transition-state theory on ωB97M-V//r²SCAN+rVV10 run on a-SiO2 (4.1 OH/nm²), reaction O-H* + HfCp2Me2 → O-Hf(C5H5)2Me* + CH4 (HfCp2Me2 = bis(cyclopentadienyl)dimethylhafnium) at a full inhibitor layer of acetic acid (bound by AcOH + OH* → C2H3O2* + H2O; 3.4 per nm²), less one molecule per cell,, A = 1.45 nm², P = 10 Pa (remark: not checked against measurements; one patch of a glass that a learned potential made; the slab has a lower form; with estimated vibrations) finished: lg(r_net / s⁻¹) per site, competing pathways excluded, T = 150 °C = -1.8, lg(r_net / s⁻¹) per site, competing pathways excluded, T = 250 °C = -1.8, lg(r_net / s⁻¹) per site, competing pathways excluded, T = 350 °C = -1.8